DFT results

| compound | symmetry | case | theory | remark | result |
|---|---|---|---|---|---|
| Sr4BiAsO | I4mm | - | r²SCAN+rVV10 | - | formation energy from the elements -1.8 eV per atom |
| CsLuS2 | P6_3/mmc | - | r²SCAN+rVV10 | - | average vibrational frequency of the cesium atoms 71 cm⁻¹; average vibrational frequency of the lutetium atoms 103 cm⁻¹; average vibrational frequency of the sulfur atoms 227 cm⁻¹ |
| Mg3AsN | P4/mbm | holes | HSE06 + SOC | - | thermoelectric power at room temperature and a carrier density of 1e+18 cm⁻³ 429 uV/K; thermoelectric power at room temperature and a carrier density of 1e+19 cm⁻³ 245 uV/K; thermoelectric power at room temperature and a carrier density of 1e+20 cm⁻³ 102 uV/K; thermoelectric power at room temperature and a carrier density of 1e+21 cm⁻³ 40 uV/K |
| CaMg3Si4O12 | C2 | - | r²SCAN | - | C44 83.3 GPa; C55 44.7 GPa; C66 70.6 GPa; C15 27.0 GPa; C25 21.0 GPa; C35 31.7 GPa |
| CdZnSe2 | R3m | holes | r²SCAN + SOC | - | thermoelectric power at room temperature and a carrier density of 1e+18 cm⁻³ 430 uV/K; thermoelectric power at room temperature and a carrier density of 1e+19 cm⁻³ 247 uV/K; thermoelectric power at room temperature and a carrier density of 1e+20 cm⁻³ 123 uV/K; thermoelectric power at room temperature and a carrier density of 1e+21 cm⁻³ 45 uV/K |
| hexagonal FeInO3 | P63/mmc | at 600 K | r²SCAN+U | - | phononic part of the thermal conductivity 9.4 W m⁻¹ K⁻¹; κL (isotopically pure) 9.5 W m⁻¹ K⁻¹; polycrystalline lattice thermal conductivity (100 nm grain size) 6.4 W m⁻¹ K⁻¹; lattice thermal diffusivity αL 2.9 mm²/s; constant-volume heat capacity 3.27 MJ/(m³ K); heat-capacity-weighted anharmonic phonon linewidth as a percentage of frequency 3.4 |
| AuSn | Pnma | - | r²SCAN | - | ωp 7.8 eV; root-mean-square Fermi velocity 1.12 ×10⁶ m/s; logarithmic average phonon frequency ω_log 7.1 meV; α²F(ω)/ω-weighted RMS phonon energy 9.0 meV; electron-phonon coupling constant λ times mean square phonon energy 62 meV²; phonon energy at 50% of the integrated e-ph coupling strength λ 6.8 meV |
| L12 ScAl3 | Pm-3m | - | HSE06 + SOC | - | undoped Seebeck coefficient at room temperature in the density-of-states scattering model -2 uV/K; undoped Seebeck coefficient at 600 K in the density-of-states scattering model -1 uV/K; undoped Seebeck coefficient at 900 K in the density-of-states scattering model 0 uV/K |
| HfGeO4 | I4_1/amd | temperature: 300 K | r²SCAN | - | third- to second-order force ratio F3/F2 in percent at classical thermal displacements 13; percentage of the inverse lifetime of heat-carrying phonons due to four-phonon collisions 4; percent of lattice heat conduction due to interband phonon tunneling 3 |
| Bi3Se4Br | C2/m | temperature: 600 K | r²SCAN+rVV10 | - | lattice thermal conductivity (κl) along [100] 0.33 W m⁻¹ K⁻¹; κL,b 0.74 W m⁻¹ K⁻¹; κL along c 0.39 W m⁻¹ K⁻¹ |
| ZrNbO4F | P222_1 | n-type conduction | r²SCAN + SOC | - | thermoelectric power at 900 K and a carrier density of 1e+18 cm⁻³ -784 uV/K; thermoelectric power at 900 K and a carrier density of 1e+19 cm⁻³ -585 uV/K; thermoelectric power at 900 K and a carrier density of 1e+20 cm⁻³ -388 uV/K; thermoelectric power at 900 K and a carrier density of 1e+21 cm⁻³ -197 uV/K |
| La3BeVS7 | P6_3 | - | r²SCAN | - | average phonon wavenumber 213 cm⁻¹; Debye temperature θD from the average phonon frequency 409 K; largest gap in the vibrational density of states (VDOS) 133 cm⁻¹; ZPVE 39.6 meV per atom; cv at 298 K 0.384 J/(g K) |
| Sr3GeN3 | R-3 | holes | r²SCAN + SOC | The undoped crystal's own electrons and holes change the coefficient by 10 μV/K or more up to 10¹⁹ per cm³ at 600 K and up to 10²⁰ at 900 K, and the second set's often at heavier doping and lower temperature too. Those values, of which some even have their sign reversed, hang on the gap, and on giving electrons and holes the same relaxation time. r2SCAN usually makes a gap too narrow. HSE06 gives these bands a gap of 0.79 eV | maximum PF/τ at room temperature 12 ×10¹⁰ W/(m K² s); maximum PF/τ at 600 K 24 ×10¹⁰ W/(m K² s); maximum PF/τ at 900 K 29 ×10¹⁰ W/(m K² s) |
| LaCuNb2O7Br | P4/mmm | - | r²SCAN | has imaginary modes | largest imaginary phonon frequency -106 cm⁻¹; maximum phonon frequency 1011 cm⁻¹; maximum longitudinal phonon frequency at the Gamma point 1006 cm⁻¹ |
| CdPdF6 | R-3 | - | r²SCAN | - | one-dimensional r.m.s. amplitude of vibration of cadmium atoms at 0 K 0.043 Å; one-dimensional r.m.s. amplitude of vibration of palladium atoms at 0 K 0.036 Å; one-dimensional r.m.s. amplitude of vibration of fluorine atoms at 0 K 0.068 Å |
| CsH3P2O6 | P-1 | temperature: 300 K | r²SCAN | - | cutoff frequency for 50% of the phonon heat transport 35 cm⁻¹; cutoff frequency for 90% of the phonon heat transport 398 cm⁻¹ |
| NiCoFeO4 | Imma | - | r²SCAN+U | - | cv at 298 K 0.539 J/(g K) |
| wurtzite-stannite Cu2ZnSnS4 | - | - | r²SCAN | - | thermal expansion contribution to the band gap temperature coefficient at room temperature -0.10 meV/K; zero-point lattice expansion (ZPLE) contribution to the band gap ZPR -21 meV; thermal expansion contribution to the band gap renormalization at room temperature (including zero-point expansion) -39 meV |
| MgRhF6 | R-3 | - | r²SCAN | - | maximum phonon frequency 676 cm⁻¹; maximum longitudinal phonon frequency at the Gamma point 676 cm⁻¹; average phonon wavenumber 310 cm⁻¹; Debye temperature θD from the average phonon frequency 595 K; largest gap in the vibrational density of states (VDOS) 39 cm⁻¹; ZPVE 57.7 meV per atom |
| W3MoTe2Se6 | P-6m2 | temperature: 600 K | r²SCAN+rVV10 | - | lattice thermal conductivity along the a axis within a single 100 nm grain 12 W m⁻¹ K⁻¹; single-grain lattice thermal conductivity κl (b axis, 100 nm grain) 12 W m⁻¹ K⁻¹; phonon thermal conductivity in the c direction inside one 100 nm grain 0.23 W m⁻¹ K⁻¹ |
| β-SeO2 | - | - | r²SCAN+rVV10 | - | calculated band gap Eg 4.2 eV |
| VOCl | Pmmn | - | r²SCAN+U+rVV10 | - | mean force-constant self-term for V 276 N/m; mean force-constant self-term for O 220 N/m; mean force-constant self-term for Cl 98 N/m |
| NiAs-type IrSn | P63/mmc | - | r²SCAN | - | vibrational contribution to the free energy at 50 K 23 meV per atom; vibrational contribution to the free energy at 100 K 17 meV per atom; vibrational contribution to the free energy at 200 K -7 meV per atom; vibrational contribution to the free energy at 298 K -43 meV per atom; vibrational contribution to the free energy at 600 K -197 meV per atom; vibrational contribution to the free energy at 1000 K -461 meV per atom |
| TbRu3B2 | P6/mmm | - | r²SCAN | - | Tc (μ* = 0.10, no 4f moments) 4.5 K; Tc (μ* = 0.16, no 4f moments) 2.2 K |